Q: What does anisotropic Eliashberg theory in r2SCAN give for AgBr2Cl4Cs2Pb (I4/mmm)?
A: The Tc within anisotropic Migdal-Eliashberg theory at the r2SCAN level is 0.2 K.